HgIn4Sb4S (space group R3m), uniaxial strain ∥ [1-100]: +1% / CHGNet 0.3.0 (machine-learned potential) / volume 34.4 Å³/atom
LiScBr4 (space group P2/m) / optB88-vdW (remark: doubtful) / electron effective mass 1.28 m_e
In4AlBi3Sb2 (space group C2) / DFT-PBEsol / energy of mixing from In4AlSb5 and In4AlBi5 in the I-4 structure 2.013 meV/atom
TaNbCN (space group Imm2) / DFT-PBEsol / bulk modulus 322 GPa
In5P2Sb3 (space group R3m) / DFT-PBEsol (remark: doubtful) / mean lattice thermal conductivity at 300 K 7.866 W/(m K) / lattice thermal conductivity along the c axis at 300 K 6.232 W/(m K) / mean lattice thermal conductivity at 300 K with a single isotope of each element 7.898 W/(m K)
manganese monotelluride (space group Cmc2_1), (100) in-plane biaxial strain of +2.4% / DD-RSH-CAM / computed band gap 2.96 eV [lab value: unstrained MnTe (NiAs type, P63/mmc): band gap = 1.27 eV]
NbTaAl6 (space group P4/mmm) / DFT-PBEsol / formation energy -0.38 eV/atom
NbHfAl (space group Imma) / PET-OMat-S (machine-learned potential) (remark: doubtful: it relaxed to a cell whose proportions differ from the given one's by over 8%) / shear modulus (Hill average) 35.56 GPa / Young's modulus (Hill average) 96.54 GPa / Poisson's ratio (Hill average) 0.357 / longitudinal speed of sound in a polycrystal 4.341 km/s / transverse speed of sound in a polycrystal 2.045 km/s / elastic Debye temperature 254.9 K